{"compound": "Zn2La", "space_group": "Fd-3m", "system": "Al substituting for Zn, 6.25% Al", "method": "BLYP", "DOS near EF (about ±0.4 eV) [states/eV per atom]": 0.729}
{"compound": "trigonal C1 Ge1 Si4", "space_group": "P3m1", "system": "neutral interstitial O, 24-atom cell", "method": "DFT-r2SCAN", "DOS near EF (about ±0.4 eV) [states/eV per atom]": 0.072}
{"compound": "monoclinic carborundum", "space_group": "C2", "system": "neutral Si-on-C antisite (site 3 of 3), 30-atom cell", "method": "GFN1-xTB (tight binding)", "DOS near EF (about ±0.4 eV) [states/eV per atom]": 0.145}
{"compound": "HfTiB4", "space_group": "P6/mmm", "system": "neutral Ti vacancy, 24-atom cell", "method": "SCAN", "DOS near EF (about ±0.4 eV) [states/eV per atom]": 0.162}
{"compound": "ZrTiNO", "space_group": "R3m", "method": "rev-vdW-DF2", "DOS near EF (about ±0.4 eV) [states/eV per atom]": 0.417}
{"compound": "tetragonal Ba2 Cu3 Lu1 O6", "space_group": "P4/mmm", "system": "neutral vacancy on the O sublattice (5-fold site), 48-atom cell", "method": "DFT-PBEsol", "DOS near EF (about ±0.4 eV) [states/eV per atom]": 0.234}
{"compound": "C15 ScAl2", "space_group": "Fd-3m", "method": "WC", "DOS near EF (about ±0.4 eV) [states/eV per atom]": 0.544}
{"compound": "cubic Ag1 P4 Ti1 Zn3", "space_group": "P-43m", "method": "DFT (LDA)", "remark": "doubtful", "DOS near EF (about ±0.4 eV) [states/eV per atom]": 0.376}
{"compound": "orthorhombic Al1 Pd4 Zn1", "space_group": "Pmn2_1", "method": "DFT-PBEsol", "DOS near EF (about ±0.4 eV) [states/eV per atom]": 0.337, "shear modulus (VRH average) [GPa]": 56.34, "VRH Young's modulus [GPa]": 153.1}
{"compound": "tetragonal Co3 Ni4 Pt1", "space_group": "P4/mmm", "system": "substitutional Cu impurity at the Ni site (next to 4 Co, 4 Ni and 4 Pt), 25% Cu", "method": "WC", "DOS near EF (about ±0.4 eV) [states/eV per atom]": 1.187, "electron spin polarization in an energy window around EF [%]": -62.27, "total spin moment per cell [Bohr magnetons]": 7.085, "largest atomic spin magnetic moment [Bohr magnetons]": 1.748}
{"compound": "monoclinic C5 Nb3 W3", "space_group": "Cm", "system": "substitutional B impurity at the C site (site 1 of 3), 20% B", "method": "DFT-r2SCAN", "DOS near EF (about ±0.4 eV) [states/eV per atom]": 0.371}
{"compound": "orthorhombic C1 N1 Nb2", "space_group": "Pmm2", "method": "DFT-PBEsol", "DOS near EF (about ±0.4 eV) [states/eV per atom]": 0.508}